Calculated properties

Y5AsSb4 (I4/mmm); MS-PBEl; N(E) within ~0.2 eV of EF 0.126 states/eV per atom
HfZrRu2Sb2 (hafnium zirconium ruthenium antimonide) (#115), ε_[110] = -1.2%, uniaxial; rVV10; N(E) within ~0.2 eV of EF 1.362 states/eV per atom; strain-induced change in total energy 1.288 meV per atom; σ (uniaxial, tension positive) -1.614 GPa
A15 Ta3Au (#223), ε_[001] = -0.5%, uniaxial; PBEsol+SOC; N(E) within ~0.2 eV of EF 1.356 states/eV per atom
intermetallic Ti4IrAu (#123); LDA; N(E) within ~0.2 eV of EF 0.495 states/eV per atom
PbGe4Si (#156); r²SCAN; N(E) within ~0.2 eV of EF 0.091 states/eV per atom
beta1-Cu3Al (#225), (111) in-plane biaxial strain of +1%; PBEsol; N(E) within ~0.2 eV of EF 0.269 states/eV per atom; average Fermi velocity 11.68 10⁵ m/s; strain-induced change in total energy 2.521 meV per atom; avg. in-plane stress (+ = tension) 3.379 GPa
NbCr2C2 (niobium chromium carbide) (#166); r2SCAN+SOC; N(E) within ~0.2 eV of EF 0.901 states/eV per atom
MnCo2AuN (P4/mmm), on the lattice of MnCo2CuN; r2SCAN+rVV10; N(E) within ~0.2 eV of EF 0.480 states/eV per atom; DOS spin polarization near EF -52.69 %; highest spin magnetic moment among all atomic sites 3.210 μ_B
CaZnGeH (#129), in the unit cell of CaNiGeH; BEEF-vdW; N(E) within ~0.2 eV of EF 0.276 states/eV per atom
Sc2InN (scandium indium nitride) (#166); PBEsol; N(E) within ~0.2 eV of EF 0.524 states/eV per atom; average Fermi velocity 4.513 10⁵ m/s; polycrystalline shear modulus in the Voigt-Reuss-Hill approximation 69.98 GPa; Hill Young's modulus EH 172.6 GPa; elastic constant C11 220.7 GPa; elastic constant C12 61.74 GPa
Zn2SbTe (#38); LDA+SOC; N(E) within ~0.2 eV of EF 0.337 states/eV per atom; average Fermi velocity 7.842 10⁵ m/s
intermetallic LuAl (#221), +1.6% strain along the [001] axis, no transverse cell relaxation; r²SCAN; N(E) within ~0.2 eV of EF 0.381 states/eV per atom; average Fermi velocity 6.926 10⁵ m/s; strain-induced change in total energy 1.535 meV per atom; σ (uniaxial, tension positive) 1.389 GPa
intermetallic Zr2Al3 (#83); HISS+SOC; N(E) within ~0.2 eV of EF 0.406 states/eV per atom
Ag3BiS4 (silver bismuth sulfide) (#121); PBEsol; N(E) within ~0.2 eV of EF 0.566 states/eV per atom; polycrystalline shear modulus in the Voigt-Reuss-Hill approximation 11.31 GPa; Hill Young's modulus EH 32.01 GPa; elastic constant C11 72.09 GPa; elastic constant C12 58.78 GPa; elastic constant C13 58.66 GPa
BaAgF6 (barium silver fluoride) (#166); LDA; N(E) within ~0.2 eV of EF 0.642 states/eV per atom
intermetallic WAl (#123), in the unit cell of TiAl; r²SCAN; N(E) within ~0.2 eV of EF 0.726 states/eV per atom; average Fermi velocity 6.151 10⁵ m/s
ZrSn2Se4Te2 (#156), (0001) in-plane biaxial strain of +1.5%; r2SCAN-L; N(E) within ~0.2 eV of EF 0.102 states/eV per atom
intermetallic La4Mg3Ga (#166), under 3 GPa pressure; WC; N(E) within ~0.2 eV of EF 0.978 states/eV per atom
CaPdGa2Ge (calcium palladium gallium germanide) (#107); HSE06; N(E) within ~0.2 eV of EF 0.190 states/eV per atom; polycrystalline shear modulus in the Voigt-Reuss-Hill approximation 38.14 GPa; Hill Young's modulus EH 98.82 GPa; elastic constant C11 119.2 GPa; elastic constant C12 54.24 GPa; elastic constant C13 56.25 GPa
HfZrCB (#123); HSE06; N(E) within ~0.2 eV of EF 0.281 states/eV per atom; average Fermi velocity 8.616 10⁵ m/s
intermetallic Mg3Zr (#123); rSCAN; N(E) within ~0.2 eV of EF 0.576 states/eV per atom; average Fermi velocity 5.193 10⁵ m/s
intermetallic Au2PdZn (#123); PBEsol; N(E) within ~0.2 eV of EF 0.318 states/eV per atom; polycrystalline shear modulus in the Voigt-Reuss-Hill approximation 34.93 GPa; Hill Young's modulus EH 98.01 GPa; elastic constant C11 192.5 GPa; elastic constant C12 148.2 GPa; elastic constant C13 162.6 GPa
Ba2CoAuN (P4/mmm), at 4.5 GPa; HSE06; N(E) within ~0.2 eV of EF 0.353 states/eV per atom
intermetallic TaCu2Al3 (#123), in the unit cell of TaCu2Zn3; vdW-DF2; N(E) within ~0.2 eV of EF 0.435 states/eV per atom